DFT results

DFT-HSE06 gives monoclinic ordered HgAl0.5Ga1.5Se2 in Cm, monoclinic (remark: doubtful: it includes the strain energy of another functional's geometry) a formation energy referenced to the C2/m phases of HgGa2Se2 and HgAl2Se2 of -4.659 meV atom⁻¹.